Computed values

formula  symmetry  system  method  remark  result
W substituting for Al at the Σ3 (111)[1-10] symmetric tilt grain boundary in CsCl-type RuAl  -  3.24 solute atoms per nm²  PBEsol + Landauer transport  the same calculation in r2SCAN missed its lab check on pure metals' clean boundaries; the solute hardly binds there; the solute's site lies off the boundary plane; the functionals differ widely on the added resistance; may not be converged  specific resistance added to the clean boundary's -0.010 fΩ m²; specific resistance 1.49 fΩ m²; mean electron reflection probability 67.3 %; Landauer conductance per area 0.4528 ×10¹⁵ S/m²
gas-phase dissociation BBr3(NHMe2)⁻ (in loosely held pieces) → BBr2(NHMe2)⁻ + Br  -  -  ωB97M-V//ωB97X-D3(BJ)  not checked against measurements  dissociation energy at 0 K 4.07 eV
the reactant complex of the gas-phase oxidative addition IrCp + H2O → IrHCp(OH)  -  triplet  ωB97X-D3(BJ)  -  entropy at 298 K and 1 bar relative to the separated reactants -136.1 J/(mol K); total Hirshfeld charge on the first reactant's atoms -0.23 e; net spin population on the first reactant's atoms 1.94
Ta at the coincidence interface of Rh(111) with N-terminated TiN(111)  -  one solute atom per 1.00 nm², matched at 16:13 surface cells, rotated by 13.9°, TiN strained by -0.4% and -0.4%  RPBE  the same calculation in r2SCAN missed its lab check; an idealized interface, with no sites tried inside the TiN  Rice-Wang change in the work of separation per solute atom (negative if embrittling) (solute on the Rh fracture surface) 0.63 eV
attack of HF(aq) that breaks the Si–N bond of Si(OH)₃-NH₂ (a cluster representing silicon nitride)  -  4 further explicit waters, etchant at 1 mol/L, associative path  r2SCAN-D4/SMD//B3LYP-D4  this method missed its lab check; the change with temperature is unreliable; ωB97M-V's Si-N barriers are far below those from measured etch rates  log10 of the Eyring rate per bond in s⁻¹ (80 °C, 1 mol/L of etchant) 10.7
MgO  -  Tc_{Mg}, net spin 2 μB at charge +1 and 1 μB at charge 0  DD-r2SCAN  such values missed their lab check  emission width at 0 K (hole capture at charge 0) 0.75 eV
heavily C-doped Si₃Ge (P-4m2) with 0.521% substitution on the Si sublattice (1.9×10²⁰ cm⁻³)  -  ordered alloy, periodic array of neutral dopants, site beside 4 Si, at the undoped r2SCAN lattice, site symmetry -42m, no spin-orbit coupling  LAK on r2SCAN geometries  not checked against measurements; another form is close in energy, and other methods may prefer it  number of free carriers per dopant in the host's bands 0.00
short-circuited TiN(111)/Hf₀.₅Zr₀.₅O₂(001)/TiN(111) capacitor with a polar Pca2_1 film and Ti-terminated electrodes  -  8 cation planes thick, ordered alloy, rock-salt TiN strained to fit the film, abrupt single-domain model, polarization counted from cubic fluorite, polarized from bottom to top, with one added O atom between cation planes 7 and 8 from the bottom, one per 79 Å², neutral cell  RPBE on r2SCAN+rVV10 geometries  not checked against measurements; the added atom left the layer that it was put in; the film became distorted at an interface  formation energy of the added O (relative to O2 at 0 K, uncorrected) -3.90 eV
wet-etch step in which aqueous HF₂⁻ breaks the In-O bond of the In₂O₃ cluster model In(OH)₂(H₂O)-OIn(OH)₂(H₂O)  -  3 further explicit waters, etchant at 1 mol/L, a path on which the metal first binds the new group  PBE0-D3(BJ)/SMD//B3LYP-D4  this method missed its lab check; the change with temperature is unreliable; the metal has fewer neighbors than in many solids, so may react far more easily than its film; the metal may hold too few waters; ωB97M-V's barriers on metals are below measured ones; forms with a further bridge, which can be much lower, were left out  log10 of the Eyring rate per bond in s⁻¹ (80 °C, 1 mol/L of etchant) 7.4
amorphous Si3N4 with 4.3 F and 4.3 NH per nm²  -  etch step H(g) → H (on the site's neighbour N), with none of the surface's bonds parted (the first reaction of H• near the Si-N back bond (to *NH) of (*N)2(*NH)SiF), near the site: one N that starts bonded to H at 1.01, Si at 1.69 and Si at 1.71 Å, 1.16 nm² cell  transition-state theory on r2SCAN+rVV10  this method missed its lab check on barriers; another bond may react more easily; its edge-sharing tetrahedra may be unusually reactive; one patch of a glass that a learned potential made; one site of one small amorphous model; semilocal DFT tends to lower or remove radicals' barriers; the surface is metastable, as it has a lower form  log10 of the rate of crossing the barrier in s⁻¹ (from the gas at 1 Torr, per free site, 25 °C) -6.9; log10 of the rate of crossing the barrier in s⁻¹ (from the gas at 1 Torr, per free site, 250 °C) -1.9; log10 of the rate of crossing the barrier in s⁻¹ (from the gas at 1 Torr, per free site, 600 °C) 0.8
amorphous InGaZnO_x (In/Ga/Zn molar ratio 5/1/6)  -  O atom (bonded to 1 Ga and 2 Zn at 1.84 to 2.03 Å), defect-free, quenched sample 7  LAK on r2SCAN geometries  such values missed their lab check; a learned potential made the glass  quadrupole coupling C_Q of ¹⁷O 2.27 MHz
ferroelectric orthorhombic HfO₂  -  Oᵢ, net spin 0 μB at charge 0 and 1 μB at charge -1  HSE06  one charge is never the lowest (negative U)  transition level above valence band (0/-1) 2.90 eV; transition level below conduction band (0/-1) 3.19 eV
heavily Mg-doped InAlP₂ (P-4m2) with 6.25% substitution on the Al sublattice (6.8×10²⁰ cm⁻³)  -  ordered alloy, periodic array of neutral dopants, at the undoped r2SCAN lattice, no spin-orbit coupling  HSE06 on r2SCAN geometries  not checked against measurements  dopant scattering potential for holes (rms matrix element times cell volume, between states 0.55 Å⁻¹ apart and 0.19 eV from the band edge) 39 eV Å³
SnF₄(001) slab  -  reaction Sn* + 4 F* + 2 THF(g) → Sn vacancy + SnF4(THF)2(g) at a top Sn atom (originally bonded to 6 F), 1.65 nm² cell  ωB97M-V//r2SCAN+rVV10  not checked against measurements  overall reaction energy per atom removed 2.15 eV
m-ZrO₂  -  Sr_{Zr}–V_{O} pair, in its lowest form at each charge  r2SCAN  not checked against measurements  lowest principal value of the elastic dipole (positive if it expands the crystal) (charge -2, Fermi level at the valence band top) 5.4 eV; middle principal value of the elastic dipole (positive if it expands the crystal) (charge -2, Fermi level at the valence band top) 12.9 eV; highest principal value of the elastic dipole (positive if it expands the crystal) (charge -2, Fermi level at the valence band top) 20.9 eV
h-BN  No. 194  B_{N}–C_{N} pair, at the measured lattice, charge +3, atom: C with 4 B at 1.54 to 1.59 Å, part of the defect  r2SCAN ΔSCF  such values missed their lab check  core-level C 1s binding-energy shift (relative to C on N's site at charge -1) 6.15 eV; initial-state part of the C 1s shift (relative to C on N's site at charge -1) 6.09 eV; final-state (screening) part of the C 1s shift (relative to C on N's site at charge -1) 0.06 eV